Simulation summary

When gaseous Mo(NtBu)(NMe2)2 (name: (tert-butylimido)bis(dimethylamido)molybdenum) is calculated with r²SCAN-D4//ωB97X-D3(BJ) (remark: not checked against measurements; a ground state's spin is unsure), the ionization energy without geometry relaxation is 5.26 eV, the adiabatic ionization energy is 5.29 eV and the adiabatic electron affinity (AEA) is 0.61 eV.

We ran HSE06 on the Ge–vacancy pair (Ge_C–V_C) in carbon [#227] (most stable geometry for each charge state) and found that its variation in defect formation energy with Fermi level at the top of the valence band, charge state -1, isotropic volume change of -1.5% is 237 meV, its variation in defect formation energy with Fermi level at the top of the valence band, charge state -1, isotropic volume change of +1.5% is -237 meV, its change in defect formation energy at -2% biaxial strain in the (001) plane, most favorable orientation, charge state -1, Fermi level at the VBM is 297 meV, its change in defect formation energy at +2% biaxial strain in the (001) plane, most favorable orientation, charge state -1, Fermi level at the VBM is -896 meV, its formation enthalpy change of the defect in charge state -1 with uniaxial loading along [110] to -1% strain, preferred orientation, Fermi energy at the valence-band edge is -75 meV and its formation enthalpy change of the defect in charge state -1 with uniaxial loading along [110] to +1% strain, preferred orientation, Fermi energy at the valence-band edge is -389 meV.

We ran transition-state theory on PBEsol with r²SCAN+rVV10's prefactor on a single molybdenum atom on the (100) face of gold (remark: the same calculation in r2SCAN+rVV10 missed its lab check on barriers; the adatom is metastable, as it's lower once it enters or rearranges the surface; functionals disagree on its spin; the prefactor is assumed, and may be tenfold off) and found that its site-exchange rate per path with a top-layer atom, 25 °C is 2.5e+10 s⁻¹ and its site-exchange rate per path with a top-layer atom, 100 °C is 6.7e+10 s⁻¹.

When a free-standing (001) film of 8 cation layers cut from non-polar orthorhombic (Pbcn) Hf0.5Zr0.5O2 (indexed on a 5.0 × 5.7 × 5.2 Å cell, Hf and Zr in alternate planes, bare) is calculated with r²SCAN+rVV10 (remark: not checked against measurements; the k-mesh can miss a band edge), the average ionization potential of the two surfaces is 6.84 eV, the electron affinity averaged over both surfaces is 2.74 eV and the computed electronic band gap (counting any surface states) is 4.11 eV.

When P(CF₃) → P + CF₃ (gas phase) is calculated with r²SCAN-D4//ωB97X-D3(BJ) (remark: not checked against measurements), the bond dissociation energy at 0 K is 2.55 eV.

We ran PBEsol on Hf-substituted wurtzite AlN (cation-site fraction 18.8%) with compensating cation vacancies (cation-site fraction 6.25%) (stress-free, Al₃₆Hf₉N₄₈ SQS supercell, one configuration) and found that its longitudinal acoustic velocity along c (open circuit) is 7.24 km/s.

We ran PBE0-D3(BJ)/SMD//B3LYP-D4 on the process Si(CH₃)₂(OSiH₃)₂ + HF → SiF(CH₃)₂(OSiH₃) + SiH₃(OH) in the aqueous phase (1 mol dm⁻³ in pure water, undissociated forms, no explicit solvent) (remark: checked against only a few measurements; the continuum hydrates HF too weakly) and found that its ΔG_rxn at 25 °C is -30.7 kJ/mol.

We ran PBEsol on rescaled r²SCAN geometries on the O–vacancy complex in hafnium [#194] (equilibrated vacancies, P_O₂ = 1 bar, provided no compound phase forms) (remark: not checked against measurements; a site further from the vacancy may bind it more; beyond the dilute limit, so only a formal value) and found that its log₁₀ solubility of O (O/host atomic ratio) at 100 °C is 41.6, its log₁₀ solubility of O (O/host atomic ratio) at 400 °C is 21.4 and its log₁₀ solubility of O (O/host atomic ratio) at 800 °C is 12.1.